[PET-MAD, harmonic, on a structure that the potential relaxed and DFT didn't] GaO6SbTi (P21212): lowest optical phonon at Γ (negative if imaginary) by a learned potential = 35 cm⁻¹, highest phonon at Γ without the LO shift by a learned potential = 800 cm⁻¹, lowest phonon among the waves that double the cell (negative if imaginary) by a learned potential = 35 cm⁻¹, most imaginary phonon (negative, or 0 if there is none) by a learned potential = 0 cm⁻¹, top of the phonon spectrum by a learned potential = 801 cm⁻¹, mean phonon frequency by a learned potential = 392 cm⁻¹
[r2SCAN+rVV10] NiAs-type vanadium monotelluride (P63/mmc): largest atomic moment = 2.51 μB, magnetisation = 0.00 T, lead of parallel spins over the best other order = -164 meV per magnetic atom
[DFT-PBEsol] MnRh2Sc2Ti (P-3m1): volume = 15.0 Å³/atom
[DFT-r2SCAN] TaMoMn2 (Fm-3m): density = 11.80 g/cm³, energy above competing phases = 231 meV/atom, cohesive energy = 4.89 eV/atom, states at Fermi level = 0.62 per eV per atom
[DFT-r2SCAN] AlCo2Si2 (P3m1), (11-20) slab, NSP calculation: surface energy = 1.93 J/m2
[DFT-r2SCAN] BaCu4O5 (C2/m): largest atomic moment = 0.59 μB, magnetisation = 0.02 T
[DFT-r2SCAN] AlCu3Ga4N4V12 (R3): shear modulus = 140 GPa, Young's modulus = 347 GPa
[r2SCAN+U] CuLiO2 (P21/c): volume = 8.9 Å³/atom
[DFT-r2SCAN] copper antimony diselenide (Cmc21), (150) slab: surface energy = 0.20 J/m2
[r2SCAN+U] CoNa2O3 (Cmc21): density = 3.02 g/cm³, energy above competing phases = 64 meV/atom
[DFT-r2SCAN] NaCuMn2Se3 (Cmcm), (112) surface: surface energy = 0.41 J/m2
[r2SCAN+rVV10] tetraarsenic pentasulfide (P21/m): density = 3.36 g/cm³, energy above competing phases = 9 meV/atom, cohesive energy = 3.23 eV/atom [experiment: density = 3.41 g/cm³ (uzonite, from X-ray cell)]